Computed values

4H-SiC, point defect Ni_C, 4H polytype, quasi-cubic (k) C site, neutral, 1e20 defects/cm³, averaged over directions
functional: HSE06 (partly with r²SCAN force constants) + T-matrix and Boltzmann transport
remark: the same calculation in r2SCAN missed its lab check; from a small supercell, whose images affect the defect strongly
lattice thermal conductivity at 300 K with defect scattering from the mass difference only: 243 W/(m K)
κ_lat at 300 K with the defect modeled as a pure force-constant perturbation: 127 W/(m K)

cubic BAs, point defect N_As, neutral, 1e20 defects/cm³
functional: r²SCAN + T-matrix and Boltzmann transport
remark: this method missed its lab check
lattice thermal conductivity at 300 K with defect scattering from the mass difference only: 231 W/(m K)
κ_lat at 300 K with the defect modeled as a pure force-constant perturbation: 281 W/(m K)

zinc-blende GaAs (F-43m), point defect Cl_As, charge +2, no free-carrier scattering, 1e20 defects/cm³
functional: HSE06 (partly with r²SCAN force constants) + T-matrix and Boltzmann transport
remark: the same calculation in r2SCAN missed its lab check on dopants that give free carriers; rough, as a distortion around the defect is nearly unstable
lattice thermal conductivity at 300 K with defect scattering from the mass difference only: 42.3 W/(m K)

wurtzite AlN (P63mc), P on Al's site, charge -2, P relaxed off the site, no free-carrier scattering, 1e20 defects/cm³, averaged over directions
functional: HSE06 (partly with r²SCAN force constants) + T-matrix and Boltzmann transport
remark: the same calculation in r2SCAN missed its lab check on dopants that give free carriers; the defect's scattering is probably a little low
κ_lat at 300 K with the defect modeled as a pure force-constant perturbation: 98.2 W/(m K)

zinc-blende GeSi, point defect P_Ge, ordered model, charge +1, no free-carrier scattering, 1e20 defects/cm³
functional: r²SCAN + T-matrix and Boltzmann transport
remark: this method missed its lab check on dopants that give free carriers; the real, disordered material conducts heat much less well
lattice thermal conductivity at 300 K with defect scattering from the mass difference only: 95.3 W/(m K)
κ_lat at 300 K with the defect modeled as a pure force-constant perturbation: 116 W/(m K)

m-HfO2, point defect Si_Hf, charge -2, no free-carrier scattering, 1e20 defects/cm³, averaged over directions
functional: r²SCAN + T-matrix and Boltzmann transport
remark: this method missed its lab check on dopants that give free carriers; the host's anharmonic force constants fit less well than usual
lattice thermal conductivity at 300 K with defect scattering from the mass difference only: 12.2 W/(m K)

wurtzite GaN (P63mc), Ru on Ga's site, charge +1, no free-carrier scattering, averaged over directions
functional: HSE06 (partly with r²SCAN force constants) + T-matrix and Boltzmann transport
remark: the same calculation in r2SCAN missed its lab check on dopants that give free carriers; the defect's scattering is probably a little low; from a small supercell, whose images affect the defect strongly
κ_lat(300 K) at a defect concentration of 1×10¹⁷ cm⁻³: 238 W/(m K)
κL at 300 K with 1 × 10¹⁸ defects/cm³: 236 W/(m K)
phonon thermal conductivity at 300 K and a defect density of 1 × 10¹⁹ cm⁻³: 219 W/(m K)
lattice thermal conductivity κL (300 K, 1e20 defects/cm³): 149 W/(m K)
κph (T = 300 K, n_def = 1 × 10²¹ cm⁻³): 68.5 W/(m K)

wurtzite InN (P63mc), O on N's site, charge +1, no free-carrier scattering, 1e20 defects/cm³, averaged over directions
functional: HSE06 (partly with r²SCAN force constants) + T-matrix and Boltzmann transport
remark: the same calculation in r2SCAN missed its lab check on dopants that give free carriers; the defect's scattering is probably a little low
κ_lat at 300 K with the defect modeled as a pure force-constant perturbation: 106 W/(m K)

MgO (Fm-3m), Gd on Mg's site, charge +1, no free-carrier scattering, 1e20 defects/cm³
functional: r²SCAN + T-matrix and Boltzmann transport
remark: this method missed its lab check on dopants that give free carriers; the defect's scattering is probably a little low
κ_lat at 300 K with the defect modeled as a pure force-constant perturbation: 43.3 W/(m K)

C (Fd-3m), point defect Co_C, charge +1, no free-carrier scattering
functional: HSE06 (partly with r²SCAN force constants) + T-matrix and Boltzmann transport
remark: the same calculation in r2SCAN missed its lab check on dopants that give free carriers; from a small supercell, whose images affect the defect strongly
κ_lat(300 K) at a defect concentration of 1×10¹⁷ cm⁻³: 2590 W/(m K)
κL at 300 K with 1 × 10¹⁸ defects/cm³: 2430 W/(m K)
phonon thermal conductivity at 300 K and a defect density of 1 × 10¹⁹ cm⁻³: 1760 W/(m K)
lattice thermal conductivity κL (300 K, 1e20 defects/cm³): 692 W/(m K)

zinc-blende BP (F-43m), point defect Y_B, neutral, Y relaxed off the site
functional: r²SCAN + T-matrix and Boltzmann transport
remark: this method missed its lab check; may not be converged in the phonon mesh
κ_lat(300 K) at a defect concentration of 1×10¹⁷ cm⁻³: 467 W/(m K)
κL at 300 K with 1 × 10¹⁸ defects/cm³: 432 W/(m K)
phonon thermal conductivity at 300 K and a defect density of 1 × 10¹⁹ cm⁻³: 297 W/(m K)
lattice thermal conductivity κL (300 K, 1e20 defects/cm³): 111 W/(m K)

β-Ga2O3 (C2/m), point defect Ni_Ga, octahedral Ga site, charge -1, 2 unpaired electrons, no free-carrier scattering, averaged over directions
functional: PBEsol (partly with r²SCAN force constants) + T-matrix and Boltzmann transport
remark: the same calculation in r2SCAN missed its lab check on dopants that give free carriers; the defect's scattering is probably a little low; leaves out scattering by the defect's spin or reorientation
κ_lat(300 K) at a defect concentration of 1×10¹⁷ cm⁻³: 17.0 W/(m K)
κL at 300 K with 1 × 10¹⁸ defects/cm³: 17.0 W/(m K)
phonon thermal conductivity at 300 K and a defect density of 1 × 10¹⁹ cm⁻³: 16.9 W/(m K)
lattice thermal conductivity κL (300 K, 1e20 defects/cm³): 16.4 W/(m K)
κph (T = 300 K, n_def = 1 × 10²¹ cm⁻³): 13.6 W/(m K)

zinc-blende GaP (F-43m), point defect Na_Ga, charge -2, no free-carrier scattering
functional: PBEsol (partly with r²SCAN force constants) + T-matrix and Boltzmann transport
remark: the same calculation in r2SCAN missed its lab check on dopants that give free carriers; the defect's scattering is probably a little low
κ_lat(300 K) at a defect concentration of 1×10¹⁷ cm⁻³: 95.4 W/(m K)
κL at 300 K with 1 × 10¹⁸ defects/cm³: 86.3 W/(m K)
phonon thermal conductivity at 300 K and a defect density of 1 × 10¹⁹ cm⁻³: 60.8 W/(m K)
lattice thermal conductivity κL (300 K, 1e20 defects/cm³): 30.0 W/(m K)
κph (T = 300 K, n_def = 1 × 10²¹ cm⁻³): 11.5 W/(m K)

zinc-blende AlP, point defect H_P, neutral, H relaxed off the site, like an interstitial beside a vacancy, 1e20 defects/cm³
functional: PBEsol (partly with r²SCAN force constants) + T-matrix and Boltzmann transport
remark: the same calculation in r2SCAN missed its lab check
300 K lattice thermal conductivity with phonon MFPs boundary-limited to 20 nm: 8.43 W/(m K)
300 K lattice thermal conductivity with phonon MFPs boundary-limited to 100 nm: 14.3 W/(m K)
300 K lattice thermal conductivity with phonon MFPs boundary-limited to 1000 nm: 21.0 W/(m K)

GaInZnO4 (R3m), point defect Al_Zn, ordered model, charge +1, no free-carrier scattering, 1e20 defects/cm³, averaged over directions
functional: r²SCAN + T-matrix and Boltzmann transport
remark: this method missed its lab check on dopants that give free carriers; the defect's scattering is probably a little low; the real, disordered material conducts heat much less well
300 K lattice thermal conductivity with phonon MFPs boundary-limited to 20 nm: 5.24 W/(m K)
300 K lattice thermal conductivity with phonon MFPs boundary-limited to 100 nm: 9.20 W/(m K)
300 K lattice thermal conductivity with phonon MFPs boundary-limited to 1000 nm: 15.7 W/(m K)

cubic boron nitride, B-site Cu, charge state -2, free-carrier scattering neglected, defect concentration 1 × 10²⁰ cm⁻³
functional: PBEsol (partly with r²SCAN force constants) + T-matrix and Boltzmann transport
remark: the same calculation in r2SCAN missed its lab check on dopants that give free carriers; from a small supercell, whose images affect the defect strongly
lattice thermal conductivity at 300 K with defect scattering from the mass difference only: 376 W/(m K)

corundum (Al2O3), point defect Sr_Al, charge -1, Sr relaxed off the site, no free-carrier scattering, 1e20 defects/cm³, averaged over directions
functional: r²SCAN + T-matrix and Boltzmann transport
remark: this method missed its lab check on dopants that give free carriers
lattice thermal conductivity at 300 K with defect scattering from the mass difference only: 32.4 W/(m K)

ZB InAs, point defect Hf_In, charge +1, no free-carrier scattering, 1e20 defects/cm³
functional: PBEsol (partly with r²SCAN force constants) + T-matrix and Boltzmann transport
remark: the same calculation in r2SCAN missed its lab check on dopants that give free carriers; the defect's scattering is probably a little low; the host's gap nearly or wholly closes in this functional
300 K lattice thermal conductivity with phonon MFPs boundary-limited to 20 nm: 2.57 W/(m K)
300 K lattice thermal conductivity with phonon MFPs boundary-limited to 100 nm: 4.84 W/(m K)
300 K lattice thermal conductivity with phonon MFPs boundary-limited to 1000 nm: 8.45 W/(m K)

beta-Si3N4 (P6_3/m), N vacancy, 2c (on the threefold axis) N site, charge +1, no free-carrier scattering, averaged over directions
functional: r²SCAN + T-matrix and Boltzmann transport
remark: this method missed its lab check on dopants that give free carriers; the defect's scattering is probably a little low; this method makes the pure crystal's conductivity far too high; a lower structure may have been missed; this charge state may not be the stable one
κ_lat(300 K) at a defect concentration of 1×10¹⁷ cm⁻³: 204 W/(m K)
κL at 300 K with 1 × 10¹⁸ defects/cm³: 201 W/(m K)
phonon thermal conductivity at 300 K and a defect density of 1 × 10¹⁹ cm⁻³: 176 W/(m K)
lattice thermal conductivity κL (300 K, 1e20 defects/cm³): 105 W/(m K)
κph (T = 300 K, n_def = 1 × 10²¹ cm⁻³): 43.0 W/(m K)

rutile SnO2 (P42/mnm), Hf on Sn's site, neutral, 1e20 defects/cm³, averaged over directions
functional: HSE06 (partly with r²SCAN force constants) + T-matrix and Boltzmann transport
remark: the same calculation in r2SCAN missed its lab check
lattice thermal conductivity at 300 K with defect scattering from the mass difference only: 43.2 W/(m K)
κ_lat at 300 K with the defect modeled as a pure force-constant perturbation: 44.9 W/(m K)

diamond cubic Si (Fd-3m), point defect O_Si, charge -1, 1 unpaired electron, O relaxed off the site, like an interstitial beside a vacancy, no free-carrier scattering
functional: HSE06 (partly with r²SCAN force constants) + T-matrix and Boltzmann transport
remark: the same calculation in r2SCAN missed its lab check on dopants that give free carriers; leaves out scattering by the defect's spin or reorientation; rough, as it's largely extrapolated to long waves; from a small supercell, whose images affect the defect strongly
κph (T = 300 K, n_def = 1 × 10²¹ cm⁻³): 22.9 W/(m K)

cubic In2O3, point defect As_In, S6-symmetric In site, charge +2, no free-carrier scattering, 1e20 defects/cm³
functional: PBEsol (partly with r²SCAN force constants) + T-matrix and Boltzmann transport
remark: the same calculation in r2SCAN missed its lab check on dopants that give free carriers; the defect's scattering is probably a little low
κ_lat at 300 K with the defect modeled as a pure force-constant perturbation: 11.9 W/(m K)